Simulation summary

When CrNiAuPd intermetallic (space group #47) is calculated with r²SCAN, the average volume per atom is 14.3 Å^3/atom.
When Ga2AlN2P (space group Imm2) is calculated with PET-MAD-S 1.6 (machine-learned potential), the average volume per atom is 13.7 Å^3/atom.